BEEF-vdW run on La₄ZnAg₂Ga (R3m), ordered R3m structure with 75% unlike-atom pairs finished: DOS near E_F (about ±0.4 eV) = 1.070 states/eV per atom